Simulation summary

r2SCAN+rVV10 predicts that a bilayer of GaSe-type Ga2SSe (Se-Ga-Ga-S from the bottom) on SnS2 in AbC BaaB stacking (sites labeled bottom to top, uppercase for anions and lowercase for cations, strained to the same lattice parameter) (remark: not checked against measurements) has an energy relative to AbC AccA stacking of 6.61 meV per unit cell, a van der Waals gap (distance between facing atomic planes) of 3.224 Å, a Δφ (electrostatic potential in vacuum, above minus below) of -198.6 mV, an interlayer shear phonon frequency with the layers treated as rigid of 14.9 cm^-1, an interlayer breathing frequency ωLB in the rigid-layer model of 28.5 cm^-1 and a net number of electrons transferred per unit area from the lower layer to the upper layer of -0.77 ×10¹² cm⁻².